## MgCd2Zn3O6(1 0 0) (C2), 15.2 Å thick film
r2SCAN results
remark: doubtful: it includes the strain energy of another functional's geometry
surface energy: 1.0 J/m²

## SrCaBa2Zr4O12 (I4/mmm)
PBEsol results
volume: 14 Å³ per atom

## Ag3In2BiO6 (C2/m)
MACE-MPA-0+D3(BJ) (machine-learned potential) results
volume: 16 Å³ per atom

## ThRu2Ge2 (I4/mmm), As atom occupying a Ge lattice site, 1-in-10 replacement
r2SCAN+rVV10 results
remark: doubtful: it includes the strain energy of another functional's geometry
substitution energy: -0.3 eV

## ordered MgS0.6Te0.4(1 0 0) (I-4m2), 6.4 Å thick film
HSE06 results
electron affinity: 3.0 eV

## Ru2CoSn(1 1 0) (Fm-3m), 6.5 Å thick film
r2SCAN results
density of states within about 0.2 eV of the Fermi level: 0.815 states/eV per atom
spin polarisation near the Fermi level: -22.06 %
largest spin moment on one atom: 2.413 μB

## 1T-VTe2 (P-3m1), sheet, 3 layers
PBE+D3(BJ) results
density of states within about 0.2 eV of the Fermi level: 0.658 states/eV per atom
spin polarisation near the Fermi level: -5.14 %
largest spin moment on one atom: 0.681 μB

## GaN, neutral N vacancy, 36-atom supercell, N-rich conditions
MACE-MPA-0 (machine-learned potential) results
formation energy: 3.6 eV